{"formula": "orthorhombic Fe5WTa6", "sg": "Cmmm, #65", "xc": "r2SCAN", "average Bader charge of Ta [e]": 0.81, "average Bader charge of W [e]": -1.04, "average Bader charge of Fe [e]": -0.77}